Simulation summary

compound & system & theory & remark & result \\
\hline
HCHO(a) → CH$_{2}$(a) + O(a) on the Ru(0001) facet & - & r2SCAN+rVV10//rev-vdW-DF2 & the same calculation in rev-vdW-DF2 missed its lab check & activation barrier relative to the adsorbed reactant 0.89 eV; E$_{TS}$ − E(gas-phase reactant) -0.72 eV \\
the reaction CHCCHCCH* → CHCCH* + CHC* on Mo(110) & - & optB88-vdW//rev-vdW-DF2 & the same calculation in rev-vdW-DF2 missed its lab check; the barrier may be too low, as DFT didn't follow the whole path & activation barrier relative to the adsorbed reactant 1.12 eV \\
loss of one H atom from adsorbed SiH$_{3}$CH$_{3}$ to the surface, forming SiH$_{2}$CH$_{3}$* and H*, on Si-terminated MoSi$_{2}$(112) in the tetragonal phase & - & rev-vdW-DF2 & this method missed its lab check & activation barrier relative to the adsorbed reactant 0.37 eV; E$_{TS}$ − E(gas-phase reactant) 0.05 eV \\
the reaction HCO* → CH* + O* on Rh(111) precovered with 4.0 C per nm² & 1.01 nm² cell & RPBE//rev-vdW-DF2 & the layer rearranges into a higher form than its reference, and a lower one may exist & activation barrier relative to the adsorbed reactant 1.59 eV; reverse activation energy relative to the separately adsorbed products 1.53 eV; difference in gas-referenced transition-state energy between the covered and clean surfaces (covered − clean) 0.44 eV \\